crystal & system & functional & remark & O K-edge absorption onset shift relative to the same atom without the defect [eV] & shift in the center of gravity of the O K-edge absorption relative to the same atom without the defect [eV] \\
\hline
amorphous-phase InGaZnO₄ & O atom (neighbours Zn at 1.94 Å (which has 4 O), Zn at 2.04 Å (4 O), In at 2.16 Å (5 O), In at 2.17 Å (6 O); 3.98 Å from the defect) at an O vacancy (charge 0; the missing O was bonded to 1 In, 1 Ga and 1 Zn; nearest metals Zn at 1.6 Å, Ga at 1.9 Å, In at 1.9 Å, Ga at 2.6 Å and Ga at 3.0 Å) & r²SCAN with half a core hole & such values missed their lab check; a learned potential made the glass & 0.04 & 0.08 \\